Simulation summary

DFT (r2SCAN) gives orthorhombic GaPr₂ (Pnma) (remark: 4f levels left out) a calculated E_g of 0.00 eV.
DFT (r2SCAN) gives cubic MoO₆Sr₂Zn (Fm3̄m) (spin-unpolarized) a modulus of rigidity of 72.8 GPa and an E-modulus of 189 GPa.
r²SCAN+U predicts that the (111̄) monoclinic F₆Ga₂Mn surface (C2/c) has a surface energy of 0.56 J/m².
hybrid DFT (HSE06) predicts that tetragonal CaSn₄Te₅ (I4/mmm) has a calculated smallest valence-to-conduction band separation at the same k-point of 0.53 eV.